Within HSE06 on r2SCAN geometries, an extra Fe atom in amorphous SiO2 (charge +2, Fermi level at mid-gap, mean over cells' lowest sites) (remark: not checked against measurements; a learned potential made the glass) is found to have an E_sol vs. isolated Fe atom of -1.36 eV.

Within rev-vdW-DF2, Mo(NO) adsorbed on the Mo(110) surface (remark: a ligand is bound by another atom than usual; some starts fell apart, so it may be short-lived) is found to have a minimum Mo(ads)-Mo(surf) bond distance of 2.35 Å, a d(N_ads–Mo_surf), shortest of 2.03 Å, a d(O_ads–Mo_surf), shortest of 2.15 Å, an intra-adsorbate Mo–O bond length of 2.15 Å and an intra-adsorbate N–O bond length of 1.43 Å.

Within rev-vdW-DF2//r2SCAN+rVV10, the reaction O-H* + Mo(PhEt)2 → O-Mo(PhEt)(PhEt·H)* (Mo(PhEt)2 = bis(ethylbenzene)molybdenum) at a full inhibitor layer of butylphosphonic acid (bound by BuPO3H2 + OH* → PC4H10O3* + H2O; 3.4 per nm²), less one molecule per cell, on amorphous SiO2 with 4.1 OH per nm² (1.45 nm² cell) (remark: not checked against measurements; a spectator ligand has slipped on or left its metal; an unconfirmed saddle; one patch of a glass that a learned potential made; the slab has a lower form) is found to have a transition-state energy relative to the separated reactants of 2.19 eV, a transition-state energy relative to the adsorbed state of 2.91 eV and an inhibitor-induced shift in transition-state energy (inhibited minus uninhibited surface, each at its best site) of 2.24 eV.

An O atom (neighbours In at 2.05 Å (which has 5 O), In at 2.08 Å (5 O), In at 2.31 Å (6 O), In at 2.56 Å (6 O)) in amorphous In-Ga-Zn oxide (In:Ga:Zn = 3:1:2) (defect-free, quenched sample 3, 1 eV broadening, energy scale calibrated to ZnO's measured peak) was studied in LAK with a full core hole on r2SCAN geometries (remark: not checked against measurements; a learned potential made the glass), where its absolute height of the 1st of 3 peaks in the oxygen K-edge absorption spectrum equals 1.31 Mb, its O K-edge XAS peak cross-section (peak 2 of 3) equals 0.63 Mb and its O K-edge absorption cross section at the 3rd of 3 peaks equals 0.40 Mb.

Within r2SCAN, the C11b MoSi2(110) / C54 TiSi2(001) junction (listed from the bottom up, strained by up to 2.8%, close-packed rows parallel, with a the shortest axis and c the longest) (remark: an idealized interface) is found to have a sum of net atomic Bader charges in the bottom MoSi2 per unit area of -1.6 e/nm² and a net Bader charge per unit area on the top TiSi2 of 1.6 e/nm².

Within RPBE, coherently strained Ti on Au(111) (remark: the same calculation in r2SCAN+rVV10 missed its lab check on wetting) is found to have an energy per atom to add ML 1, referenced to strain-free bulk metal (negative if wetting) of 0.39 eV, a ΔE per atom for adding monolayer 2 from unstrained bulk metal of -0.26 eV, a ΔE per atom for adding monolayer 3 from unstrained bulk metal of 0.11 eV, a Δγ for the first monolayer, bulk-metal reference of 0.81 J m-2, an average energy per atom to desorb the whole first monolayer as free atoms of 4.42 eV and a burial energy per atom of the first monolayer, below the substrate's top layer of -1.03 eV.

The reaction La* + 3 F* + 2 HCOOH(g) → La vacancy + LaF(HCOO)2(g) + 2 HF(g) at a top La atom (originally bonded to 9 F) on (0001) LaF3 (1.33 nm² cell) was studied in rev-vdW-DF2//r2SCAN+rVV10 (remark: r2SCAN+rVV10 missed its lab check on which materials etch), where its total reaction energy per atom removed equals 5.18 eV.

Within rev-vdW-DF2, Zn substituting for one Si atom at a depth of 4.5 Å in Mo/Si-terminated tetragonal MoSi2(110) (remark: this method missed its lab check on pure metals) is found to have an energy to replace one silicon atom with zinc using the elemental solids as reservoirs of 1.19 eV.

the ionizing collision of an electron with a free RuHF2 molecule producing RuHF + F⁺ + 2e was studied in B2GP-PLYP-D3(BJ)//ωB97X-D3(BJ) (remark: not checked against measurements; a ground state's spin is unsure), where its thermochemical threshold E_th(0 K) equals 22.15 eV.

Within LDA on r2SCAN+rVV10 geometries, a free-standing (100) slab of polar orthorhombic (Pca21) ZrO2 with 6 cation layers (polar axis c, with 1 × (O replaced by NH) on each face per 26 Å² cell) (remark: not checked against measurements) is found to have a specific surface energy (mean of both faces, relative to the crystal and free NH3 and H2O at 0 K) of 2.4 J m-2, an E_form referenced to monoclinic P21/c bulk and free molecular NH3 and H2O at 0 K of 673.8 meV per cation, a ΔE_bulk of the parent phase relative to the m-phase (P21/c) of 40.1 meV per cation and a surface functionalization energy per O replaced by NH (from the bare film, reactant NH3, byproduct H2O, negative if downhill) of 1.012 eV.

the gas-phase reaction NiCp2 + NH3 → NiCp(NH2) + CpH was studied in PBE0-D3(BJ) (remark: not checked against measurements), where its enthalpy change of the reaction at 298 K equals 121.0 kJ mol⁻¹ and its reaction entropy ΔS_r (298 K, 1 bar) equals 52 J/(mol K).

Within HSE06, B replacing Hf in m-HfO2 (charge 0, spin 1/2, about C1 symmetry, nucleus: B with 3 O at 1.37 to 1.40 Å and 1 Hf at 2.54 Å, part of the defect, 3.39 Å from the atom with the most spin) (remark: in a test radical the isotropic part was over 25% off the all-electron value) is found to have an isotropic ¹¹B hyperfine coupling constant of -0.03 MHz and a dipolar hyperfine coupling T of ¹¹B (A∥ = a_iso + 2T) of 0.53 MHz.

N adsorbed on Al/Ir-terminated IrAl(110) (2.0 N atoms/nm², most stable site) was studied in RPBE on rescaled rev-vdW-DF2 geometries (remark: the same calculation in rev-vdW-DF2 missed its lab check on pure metals), where its E_ads(N) vs. NH3(g) − 3/2 H2(g) (exothermic if < 0) equals 1.52 eV.

The complex formed by In at a substitutional site and Ga at a substitutional site in c-Si (charge -1, spin 1/2, about C3v symmetry, nucleus: Si with 4 Si at 2.35 to 2.36 Å, 7.94 Å from the atom with the most spin, mean of 3 alike) was studied in PBEsol on HSE06 geometries (remark: the isotropic part lacks core polarization), where its A_iso(²⁹Si) equals -8.77 MHz and its anisotropic part b of the silicon-29 hyperfine interaction (where A∥ = a + 2b) equals -1.52 MHz.

Within binary-encounter-Bethe (BEB) theory on Hartree-Fock orbitals with an ωB97M-V threshold, gaseous Zn(CF3)2 (name: bis(trifluoromethyl)zinc) (remark: not checked against measurements) is found to have a maximum total electron ionization cross section σ_max of 10.8 Å² and an energy of the electron-impact ionisation cross-section maximum of 126 eV.

Within HSE06 on r2SCAN geometries, an O atom (bonded to 1 In, 1 Ga and 1 Zn; 2.42 Å from the defect) at an O vacancy (charge 0; the missing O was bonded to 2 Ga and 1 Zn; nearest metals Ga at 1.3 Å, Zn at 1.9 Å, Ga at 2.5 Å, Ga at 3.1 Å and Zn at 3.4 Å) in amorphous InGaZnO4 (remark: such values missed their lab check; a learned potential made the glass) is found to have a ¹⁷O quadrupolar coupling constant C_Q of 5.01 MHz.

In replacing Zr in orthorhombic HfZrO4 [No. 65] (with the pure elements as reservoirs) was studied in HSE06 (remark: a lower state may be missing; a hybrid suits this metal reservoir poorly; not checked against measurements), where its formation energy for E_F in the middle of the band gap equals 6.14 eV, its favored charge state for the Fermi level at the gap center equals -1 e, its E_f(q = +1, E_F = E_VBM) equals 8.20 eV, its E_f(q = 0, E_F = E_VBM) equals 8.41 eV and its E_f(q = -1, E_F = E_VBM) equals 8.80 eV.

the Cu/Ti/Cu via interface, fcc Cu(111) on both sides, with 7 atomic planes of hcp Ti(0001) (listed from the bottom up, matched at 4:3:4 surface cells, strained by up to 0.4%, each crystal's close-packed rows turned from the last one's by 30° then 30°, the two leads twinned) was studied in r2SCAN (remark: an idealized interface), where its interplanar spacing across the interface between the lower Cu and the Ti equals 2.27 Å and its minimum Cu–Ti separation between Ti and the underlying Cu equals 2.49 Å.

Within r2SCAN+rVV10, the reaction H* + H* → H2(g) (recombinative desorption) at the two atoms of one dimer (Ge-H and Ge-H) on H-covered Si(001)-2×1, with its top two layers of Ge (2.36 nm² cell) (remark: not checked against measurements; other bonds change too; the surface rearranged as it relaxed) is found to have a reaction energy ΔE_r to the isolated products of 1.43 eV, a reaction energy to the adsorbed products, before desorption of 1.37 eV and an energy cost of desorbing the gaseous product from the surface of 0.06 eV.

Within rev-vdW-DF2//r2SCAN+rVV10, the reaction O-H* + TiCl4 → O-TiCl3* + HCl at a full inhibitor layer of aniline (bound by aniline + OH* → C6H6N* + H2O; 2.7 per nm²), less one molecule per cell, on amorphous TiO2 surface with an OH density of 4.1 nm⁻² (1.46 nm² cell) (remark: not checked against measurements; one patch of a glass that a learned potential made) is found to have a transition-state energy relative to the separated reactants of -0.79 eV, a transition-state energy relative to the adsorbed state of 0.84 eV, an inhibitor-induced shift in transition-state energy (inhibited minus uninhibited surface, each at its best site) of 0.01 eV, a ΔE_rxn (separated reactants → adsorbed products) of -1.03 eV and a reaction energy from the separated reactants to the separated products of -0.70 eV.

Co on Si's site in Ni2Si [Pnma] was studied in PBEsol + defect scattering theory (remark: not checked against measurements; the functionals differ widely), where its average residual resistivity per at.% over crystal directions, dilute limit equals 31.9 μΩ cm per at.%.

Within LDA, rutile-structured TiO2 with Ti-site co-substitution of 1 Al and 1 Sb per 8-f.u. supercell (lowest arrangement found, stress-free, space group Imm2, the ideal rutile cell's axes a ≤ b) (remark: the same calculation in r2SCAN+rVV10 missed its lab check; functionals disagree on whether it's polar; undoped rutile TiO2 comes out much too soft) is found to have a frequency of the a-polarised soft phonon of 47 cm^-1, a soft TO mode frequency for E ∥ b of 47 cm^-1, a soft-mode frequency (E ∥ c) of 121 cm^-1, a soft-mode dielectric strength normalised to the sum over all polar phonons (E ∥ a) of 0.22, a soft-mode dielectric strength normalised to the sum over all polar phonons (E ∥ b) of 0.22 and a fraction of the c-axis ionic permittivity due to the soft mode of 0.64.

Within B2GP-PLYP-D3(BJ)//ωB97X-D3(BJ), the ion-pair process e⁻ + SiF3(OSiH3)(g) → SiF3⁻(g) + SiH3O⁺(g, rearranged) + e⁻ (remark: not checked against measurements) is found to have a thermochemical threshold E_th(0 K) of 10.01 eV.

Within rev-vdW-DF2//r2SCAN+rVV10, the reaction O-H* + SiMe3(NMe2) → O-SiMe3* + HNMe2 (first ligand exchange) on hydroxylated (111) surface of bixbyite-type In2O3, bearing 3.4 bridging OH groups per square nanometre (1.78 nm² cell) (remark: not checked against measurements) is found to have an adsorption energy of the reactant before it reacts (negative values mean binding) of -0.89 eV, a reaction energy from separated reactants to separated products of -0.23 eV, a reaction energy at the most stable site found, from separated reactants to separated products of -0.92 eV, a ΔE_rxn from the separated reactants to the adsorbed products, prior to desorption of -0.69 eV and an energy cost of desorbing the gaseous product from the surface of 0.47 eV.

Within PBE0-D3(BJ), gaseous TaF(OH)4 is found to have a R(Ta-F), central atom-ligand of 1.933 Å, a smallest Ta-O interatomic distance, central atom to ligand of 1.861 Å, a maximum centre–ligand Ta–O bond distance of 1.902 Å, an IAO partial charge of the central Ta atom of 1.98 e and a Q_Bader of the central Ta of 3.10 e.

Within transition-state theory on optB88-vdW//r2SCAN+rVV10, the reaction MoOCl4 → MoOCl3* + Cl* at a full inhibitor layer of acetic acid (bound by AcOH → C2H3O2* + ½ H2; 7.4 per nm²) on W (110), bare (1.48 nm² cell, gas at 10 Pa) (remark: not checked against measurements; each molecule is taken to wait as the bound ion; from a constrained structure, not a true saddle; the inhibitors move aside, over an unknown barrier; the top may be a constrained point on the way into the layer; with estimated vibrations) is found to have a log10 of the backward rate constant (s⁻¹) at 400 °C of 1.1.

Pbcn-HfO2 containing 3.12 at.% V (cation basis) and 1.56 at.% N (anion basis) (stress-free, one quasi-random Hf31VO63N cell) was studied in LDA (remark: not checked against measurements), where its min(a_pc, b_pc, c_pc) equals 4.872 Å, its pseudocubic lattice parameter b_pc, with a_pc ≤ b_pc ≤ c_pc equals 5.131 Å and its longest pseudocubic lattice parameter equals 5.638 Å.

Within HSE06, the complex formed by H at an interstitial site and Ti replacing Si in β-Si3N4 [No. 176] (charge -2, spin 1/2, about Cs symmetry, nucleus: N with 2 Si at 1.69 Å and 1 Ti at 2.07 Å, 2.07 Å from the atom with the most spin) is found to have a ¹⁴N isotropic hyperfine coupling constant of -5.75 MHz, a nitrogen-14 anisotropic hyperfine parameter (A∥ − a)/2 of -0.53 MHz, a ¹⁴N NQCC of 1.41 MHz, an asymmetry parameter η of 0.89, an integrated spin magnetization in the atom's Voronoi volume of 0.020 electrons and a site-projected net spin of s character (PAW sphere) of -0.002 electrons.

Within r2SCAN, Co at the Ru/TiN coincidence phase boundary, (0001) plane of Ru against the N-terminated (111) plane of TiN (one solute atom per 1.01 nm², matched at 16:13 surface cells, rotated by 13.9°, TiN strained by 0.3% and 0.3%) (remark: not checked against measurements; an idealized interface, with no sites tried inside the TiN) is found to have a solute segregation energy to the free TiN fracture surface relative to a substitutional site in bulk Ru (negative if bound) of -1.17 eV.

Within PBEsol, rutile-type SnO2 (stress-free, space group P42/mnm, the ideal rutile cell's axes a ≤ b) (remark: the same calculation in PBEsol on the r2SCAN+rVV10 structure missed its lab check; the gap is narrow, which makes responses unsure) is found to have an ε_∞ along a of 4.56, an ε^∞_bb of 4.56 and an optical permittivity ε_∞ along c of 4.90.

a dangling bond on nitrogen bridging two silicon atoms, with hydrogen introduced, near the interface of a Si2N2O film on (001)-oriented Si (4.7 Å into the amorphous Si2N2O from interface 2) was studied in HSE06 (remark: one site in one model; shallow levels aren't counted; a lower structure may be missing), where its thermodynamically stable charge state across the entire band gap of Si equals 0.00 e.

a single Ru adatom on C-covered Rh(111) (θ_C = 0.25 ML) was studied in r2SCAN+rVV10 (remark: this method missed its lab check on metal adatoms; the adatom is metastable, as it's lower once it enters or rearranges the surface; the slab's magnetism may be an artefact; the added element's arrangement is assumed), where its energy of adsorption from the free atom (negative for stable adsorption) equals -7.117 eV.